{"formula": "MnGa2O4 (manganese gallate)", "sg": "P-3m1", "xc": "r²SCAN+rVV10", "remark": "not the ground state; without LO-TO splitting", "highest Γ-point phonon frequency [cm⁻¹]": 698}
{"formula": "Ag2HSeI", "sg": "P21/m", "case": "on the lattice of K2HSeI", "xc": "PBEsol", "remark": "without LO-TO splitting", "highest Γ-point phonon frequency [cm⁻¹]": 2220}